Computed values

Compound; System; Method; Remark; Result
CH₃N(CH₃)CH₂CH₂N on Al-terminated Ni₂Al₃(101̄1); -; rev-vdW-DF2; this method missed its lab check; formation energy w.r.t. CH₄(g) + NH₃(g) + H₂(g) 1.75 eV
interstitial Cl in non-crystalline In-Zn oxide of metal ratio In:Zn = 1:3; at a site where it rests at charge -1 as a chloride ion, with Cl bonded to Zn at 2.43 Å, Zn at 2.71 Å, Zn at 2.72 Å, In at 2.79 Å, Fermi level at the conduction band minimum, against ½Cl2; HISS; "a learned potential made the glass; not checked against measurements; one site in one model; includes a lasting rearrangement of the glass"; defect formation energy E^f[X^q] for q = -1 -0.75 eV
Co(CH₃N(CH₃)CH₂CHN(CH₃)CH₃)Cl₂(ads) on Co(0001); -; rev-vdW-DF2; "this method missed its lab check; some starts fell apart, so it may be short-lived"; formation energy E_f with respect to solid cobalt and gaseous CH₄, NH₃, HCl and H₂ 3.44 eV
interstitial O in amorphous In-Ga-Zn oxide (In:Ga:Zn = 3:1:1); at a site where it rests at charge 0 as a peroxide ion, with O bonded to Zn at 1.99 Å, In at 2.18 Å, and O bonded to In at 2.15 Å, In at 2.24 Å, In at 2.64 Å, Fermi level at the conduction band minimum, against ½O2; DFT-r2SCAN; "a learned potential made the glass; not checked against measurements, and a related check on crystals missed; one site in one model; includes a lasting rearrangement of the glass"; defect formation energy E^f[X^q] for q = -2 -0.33 eV
CH₂CHCH(ads) on (Al,Ir)-terminated IrAl(110) with AlCl(ads) already present at 5.9 nm⁻²; 1.02 nm² cell; optB88-vdW//rev-vdW-DF2; "the same calculation in rev-vdW-DF2 missed its lab check on clean surfaces; the layer rearranges into a higher form than its reference, and a lower one may exist"; "reaction energy of formation from gaseous CH₄ and gaseous H₂ 3.94 eV; change in E_ads with respect to the pristine surface (positive = less strongly bound) 1.09 eV"
interstitial Cl in amorphous InGaZnO4 of low density (4.75 g/cm³); at a site where it rests at charge -1 as a chloride ion, with Cl bonded to Zn at 2.25 Å, Fermi level at the conduction band minimum, against ½Cl2; DFT-HSE06; "a learned potential made the glass; not checked against measurements; one site in one model"; defect formation energy E^f[X^q] for q = -1 -1.85 eV
atomic H adsorbed on Ni/Si-terminated NiSi(111) precovered with 1.3 iPr-amd per nm²; 1.54 nm² cell, iPr-amd: N,N'-diisopropylacetamidinate; rev-vdW-DF2; this method missed its lab check on clean surfaces; formation energy w.r.t. H₂ gas -0.57 eV
CH₃N(CH₂)CH₂CH₂N(CH₃)CH₃ adsorbed on the mixed aluminum/cobalt-terminated (110) face of CoAl already covered with 2.2 iodine atoms per square nanometer; 0.91 nm² cell; r²SCAN+rVV10//rev-vdW-DF2; "the same calculation in rev-vdW-DF2 missed its lab check on clean surfaces; the slab's lower magnetic state isn't used"; "formation energy w.r.t. CH₄(g) + NH₃(g) + H₂(g) 5.13 eV; change in E_ads with respect to the pristine surface (positive = less strongly bound) -0.09 eV"
Zr(CH3O)(MeCp)2(CH2) adsorbed on Si-terminated ZrSi2(021) (axes c < a < b); -; optB88-vdW//rev-vdW-DF2; the same calculation in rev-vdW-DF2 missed its lab check; ΔE_form (ref. Zr(s), CH₄(g), H₂O(g), H₂(g)) 9.09 eV
SiI₂N(CH₃)₂ adsorbed on tetragonal MoSi₂(110) with mixed Mo/Si termination; -; optB88-vdW//rev-vdW-DF2; "the same calculation in rev-vdW-DF2 missed its lab check; an adsorbate has partly split; some starts fell apart, so it may be short-lived"; formation energy with gas-phase CH₄, NH₃, SiH₄, HI and H₂ molecules as reference -2.86 eV
Ir(CO) adsorbed on Ir(100); -; optB88-vdW//rev-vdW-DF2; the same calculation in rev-vdW-DF2 missed its lab check; ΔE_form (ref. Ir(s), CH₄(g), H₂O(g), H₂(g)) 1.25 eV
vacant oxygen site near the boundary between (112̄0)-oriented ZnO and its amorphous Al₂O₃ overlayer; 2.3 Å into the amorphous Al2O3 from interface 2, at a site bonded to 3 Al, Fermi level at the VBM of ZnO, against O2 molecules; HISS; "one site in one model; not converged with the cell's size; not checked against measurements"; "E^f (q = +1) 2.82 eV; E^f (q = 0) 6.11 eV"
O vacancy near the amorphous SiO₂/β-Ga₂O₃(2̄01) interface; 2.9 Å into the β-Ga2O3 from interface 1, at a site bonded to 4 Ga, Fermi level at the VBM of β-Ga2O3, against O2 molecules; DFT-HSE06; "one site in one model; not checked against measurements"; "E^f (q = +1) 2.11 eV; E^f (q = 0) 4.63 eV; E^f (q = -1) 8.87 eV"
CH3CH2CH2CH2 adsorbed on Rh(100); -; r²SCAN+rVV10//rev-vdW-DF2; the same calculation in rev-vdW-DF2 missed its lab check; reaction energy of formation from gaseous CH₄ and gaseous H₂ 1.97 eV
atomic H adsorbed on Al-terminated θ-CuAl2(001) precovered with 16.4 H per nm²; 1.83 nm² cell; rev-vdW-DF2; "this method missed its lab check on clean surfaces; the surface itself rearranges; may include a further rebuilding of the surface"; formation energy w.r.t. H₂ gas -0.06 eV
CH₃CHI* on O-precovered Ru(0001), 9.8 O nm⁻²; 1.02 nm² cell; rev-vdW-DF2; this method missed its lab check on clean surfaces; "formation energy w.r.t. CH₄(g) + HI(g) + H₂(g) 0.74 eV; change in E_ads with respect to the pristine surface (positive = less strongly bound) -1.14 eV"
interstitial O near the interfaces of the Hf₀.₅Zr₀.₅O₂/SiO₂ stack on Si(001); 1.5 Å into the amorphous SiO2 from interface 2, the first interface of SiO2 with Hf0.5Zr0.5O2, bonded to 1 O + 1 Si at charge 0, bonded to 2 Si at charge -2, Fermi level at the VBM of Si, against O2 molecules; DFT-r2SCAN; "one site in one model; the defect moves or rebonds away from this site; its depth differs with its charge; not checked against measurements"; E^f (q = -1) 0.62 eV
Hf(cyclo[CCHCHCHCH])CpCl2 adsorbed on Si-terminated HfSi(210) (axes b < c < a); -; RPBE//rev-vdW-DF2; "the same calculation in rev-vdW-DF2 missed its lab check; an adsorbate's ring lies on the surface, and has nearly left its metal"; ΔE_form (ref. Hf(s), CH₄(g), HCl(g), H₂(g)) 8.70 eV
V_S near the a-SiO₂/1L-MoS₂ interface; 1.5 Å into the monolayer MoS2 from interface 2, at a site bonded to 3 Mo, Fermi level at the VBM of monolayer MoS2, against orthorhombic S8; HISS; "one site in one model; includes a wider rearrangement of the stack; not converged with the cell's size; the defect moves or rebonds away from this site; not checked against measurements"; E^f (q = 0) 3.15 eV
H* on Si-terminated Mo₃Si(110) pre-covered with 8.9 Si nm⁻²; 1.35 nm² cell; optB88-vdW//rev-vdW-DF2; the same calculation in rev-vdW-DF2 missed its lab check on clean surfaces; "formation energy w.r.t. H₂ gas -0.40 eV; change in E_ads with respect to the pristine surface (positive = less strongly bound) -0.38 eV"
In vacancy near where Al₂O₃ meets the cation-terminated (001) face of In₀.₅Ga₀.₅As; 0.3 Å into the In0.5Ga0.5As from interface 2, the lower cation-terminated (001) face of In0.5Ga0.5As against Al2O3, at a site bonded to 2 As + 3 O, Fermi level at the VBM of In0.5Ga0.5As, against tetragonal In; DFT-r2SCAN; "one site in one model; includes a wider rearrangement of the stack; not converged with the cell's size; not checked against measurements"; E^f (q = -1) 3.00 eV
CH₃CH₂O* on I-precovered Mo(110), 5.3 I nm⁻²; 1.12 nm² cell; RPBE//rev-vdW-DF2; "the same calculation in rev-vdW-DF2 missed its lab check on clean surfaces; the layer rearranges into a higher form than its reference, and a lower one may exist"; "formation energy w.r.t. CH₄(g) + H₂O(g) + H₂(g) 1.98 eV; change in E_ads with respect to the pristine surface (positive = less strongly bound) 1.01 eV"
O interstitial near the o-Hf₀.₅Zr₀.₅O₂(100)/a-Al₂O₃ interface; 0.6 Å into the orthorhombic Hf0.5Zr0.5O2 from interface 1, bonded to 1 Al + 1 Hf + 1 O + 1 Zr at charge +2, bonded to 1 Al + 1 Hf + 1 Zr at charge -2, Fermi level at the VBM of orthorhombic Hf0.5Zr0.5O2, against O2 molecules; DFT-HSE06; "one site in one model; the defect moves or rebonds away from this site; not checked against measurements"; "E^f (q = +2) -1.40 eV; E^f (q = -1) 3.96 eV; E^f (q = -2) 6.05 eV"
Al(EtCp)(CH3) adsorbed on Al-terminated NiAl(100); -; r²SCAN+rVV10//rev-vdW-DF2; "the same calculation in rev-vdW-DF2 missed its lab check; an adsorbate's ring lies on the surface, and has nearly left its metal; some starts fell apart, so it may be short-lived"; formation energy, ΔE_form, using solid Al, CH₄ gas and H₂ gas as references 6.37 eV
V_N defect in the interface region of Si₂N₂O on Si(001); 1.4 Å into the amorphous Si2N2O from interface 1, at a site bonded to 3 Si, Fermi level at the VBM of Si, against N2 molecules; HISS; "one site in one model; not checked against measurements"; "E^f (q = +1) 1.82 eV; E^f (q = 0) 3.82 eV"
H interstitial near the amorphous HfO₂/amorphous Al₂O₃ interface; 2.7 Å into the amorphous HfO2 from interface 1, bonded to 1 O at charge +1, bonded to 2 Hf at charge -1, Fermi level at the VBM of amorphous HfO2, against H2 molecules; HISS; "one site in one model; the H stays a proton, with its electrons on the stack's own atoms; not checked against measurements"; E^f (q = 0) 1.93 eV
SiH₂I* on Si-terminated NbSi₂(101̄2) precovered by CH₃O* at 7.8 nm⁻²; 1.53 nm² cell; RPBE//rev-vdW-DF2; "the same calculation in rev-vdW-DF2 missed its lab check on clean surfaces; the surface itself rearranges; the layer rearranges into a higher form than its reference, and a lower one may exist; an adsorbed state may be short-lived"; formation energy w.r.t. SiH₄(g) + HI(g) + H₂(g) 1.04 eV
oxygen interstitial defect in amorphous In-Ga-Zn oxide of metal composition In:Ga:Zn = 1:2:1; at a site where it rests at charge 0 as a peroxide ion, with O bonded to Ga at 1.93 Å, Zn at 1.99 Å, and O bonded to Ga at 1.84 Å, Fermi level at the conduction band minimum, against ½O2; HISS; "a learned potential made the glass; not checked against measurements, and a related check on crystals missed; a single hole may be bound too weakly; one site in one model"; defect formation energy E^f[X^q] for q = -1 -0.44 eV
nitrogen vacancy near the interface of (0001)-oriented GaN with Al₂SiO₅; 6.1 Å into the GaN from interface 2, the N face, (000-1), of GaN against Al2SiO5, at a site bonded to 4 Ga, Fermi level at the VBM of GaN, against N2 molecules; DFT-HSE06; "one site in one model; not checked against measurements"; "E^f (q = +2) 0.01 eV; E^f (q = +1) 0.77 eV; E^f (q = 0) 4.16 eV; E^f (q = -1) 7.37 eV"
Hf(CH3NCH2)(N(CH3)2)2Cp adsorbed on Hf/N-terminated HfN(100); -; rev-vdW-DF2; "this method missed its lab check; some starts fell apart, so it may be short-lived"; ΔE_form (ref. Hf(s), CH₄(g), NH₃(g), H₂(g)) 6.27 eV
one water molecule incorporated either molecularly or dissociatively (two OH) in amorphous GaZnO of composition Ga:Zn = 5:1; at a site beside a void where it rests at charge 0 as a whole molecule, with O bonded to Ga at 1.96 Å, Fermi level at the conduction band minimum, against water vapour; DD-PBE0; "a learned potential made the glass; not checked against measurements, and a related check on crystals missed; without dispersion; one site in one model"; defect formation energy E^f[X^q] for q = 0 -1.19 eV
SiHI₂ on (131)-oriented C54 TiSi₂ with a mixed Si/Ti terminating layer (crystal axes chosen so that a < b < c); -; rev-vdW-DF2; "this method missed its lab check; some starts fell apart, so it may be short-lived"; formation energy w.r.t. HI(g) + SiH₄(g) + H₂(g) -3.91 eV